compound	space group	system	experiment	functional	remark	result
Zn2Al4Si5O18	Cccm	-	-	DFT-r2SCAN	-	modulus of rigidity (G) 47 GPa; modulus of elasticity in tension 128 GPa
K2TiF6	P-3m1	-	-	DFT-HSE06	-	formation enthalpy -3.40 eV atom⁻¹
NOTi₂	P4/mmm, no. 123	-	-	DFT-r2SCAN	-	theoretical density 5.44 g/cm^3; energy above the convex hull of competing phases 129 meV/atom; density of states at the Fermi level 0.54 per eV per atom
chalcopyrite MgP₂Si (103)	I4̄2d, no. 122	-	-	r²SCAN+rVV10	-	E_surf 1.14 J m-2
GaPY₂	Cmcm, no. 63	-	-	DFT-r2SCAN	-	computed VBM–CBM gap 0.00 eV
BeHgS₂	I4̄2d, no. 122	-	-	strained cells' levels (r²SCAN, without spin-orbit coupling)	-	conduction-band deformation potential 4.3 eV
antifluorite K₂Te	-	wavelength: 850, thickness: 1500, diameter: 20, bias: 2, gap: HSE06, bands: hse06	-	a photodiode's simulation (drift-diffusion, with HSE06's gap and carriers and r²SCAN+rVV10's spectrum)	-	quantum efficiency η at λ = 850 nm 0.00 %; product of 3 dB bandwidth and QE 0.00 GHz
tetragonal Cr₂CuO₄	I4₁/amd, no. 141	-	-	r²SCAN+U with the gap of HSE06, with independent particles	-	Im(ñ) of the film at 248 nm 0.33; real part of the film's complex refractive index at 248 nm 2.42
YRu3B2	P6/mmm	(10-11) surface	-	DFT-PBEsol	-	vacuum work function 4.20 eV
Mg₂Ni₂Sn	Immm, no. 71	-	-	DFT-r2SCAN	-	minimum over directions of the r2SCAN phonon-limited resistivity ρ at 300 K 6.09 μΩ cm; maximum-to-minimum directional resistivity ratio from the r²SCAN functional 3.27; phonon contribution to the resistivity at 77 K (Ziman formula, r2SCAN meta-GGA) 2.02 μΩ cm; temperature coefficient of the phonon-limited resistivity at 300 K in r2SCAN 0.356 % per K; Drude momentum relaxation time at T = 300 K calculated with r²SCAN 16.1 fs; Drude plasma frequency calculated with r2SCAN 5.21 eV
HgP	R-3m	-	-	DFT-r2SCAN	-	V/N 24.2 A^3/atom
Ir₅V	Cmmm, no. 65	-	-	DFT-r2SCAN	-	V/N 14.0 A^3/atom
La3BiO7	Cmcm	-	-	phonons at Γ and the response to a field (r²SCAN)	-	static relative permittivity supplied to AMSET 21.9; effective phonon energy for polar optical scattering 54 meV
GeS₂Sc₃	Immm, no. 71	-	-	r²SCAN+rVV10	-	middle principal plasma frequency normalised by the highest 0.92; solar-weighted absorptance of a planar surface 57 %; light transmittance τv of a layer of thickness 10 nm under daylight illumination 37 %; localised surface plasmon Q factor (−ε1/ε2) for 633 nm light 0.00; R(633 nm) 38 %; reflectance difference between polarizations at 633 nm 3 points
spinel Co₂MgO₄ (210)	-	no spin	-	DFT-r2SCAN	may be polar	E_surf 2.39 J m-2
BCo₄Gd	P6/mmm, no. 191	-	-	DFT-r2SCAN	-	theoretical density 8.99 g/cm^3; energy above the convex hull of competing phases 44 meV/atom; crystal binding energy relative to isolated atoms 5.05 eV atom⁻¹; density of states at the Fermi level 0.57 per eV per atom
ScSbS3	P21/m	-	-	HSE06+D3	-	net spin moment 0.00 μ_B/atom
PrNdSb	I4/mmm	-	-	DFT-r2SCAN	-	theoretical density 7.16 g/cm^3; energy above the convex hull of competing phases -5 meV/atom; density of states at the Fermi level 0.85 per eV per atom
HfTiW₄	F4̄3m, no. 216	-	-	DFT-r2SCAN	-	V/N 17.7 A^3/atom
V3O7(OH)	P21/m	-	-	DFT-r2SCAN	-	ε∞ (r2SCAN) 4.83
B20 RuSi	-	-	RuSi (phase not stated): formation enthalpy = -67 kJ/mol, or -0.347 eV/atom (298 K)	DFT-r2SCAN	-	formation enthalpy -0.66 eV atom⁻¹
Ba3ZrRu2O9	P63/mmc	-	-	r²SCAN+DMFT at 600 K, paramagnetic, with an assumed rate for phonons	-	DMFT resistivity at 600 K 2830 μΩ cm; DMFT Seebeck coefficient at 600 K 21.8 uV/K
FeGeHf	P6̄2m, no. 189	-	-	DFT-r2SCAN	-	V/N 15.5 A^3/atom
CaIr₂P₂	P3₂21, no. 154	temperature: 600, bands: hse06, doping: 19	-	Boltzmann transport in two models of scattering (r²SCAN's bands fitted to HSE06's, with spin-orbit coupling)	-	two-signed thermopower at 600 K 60 uV/K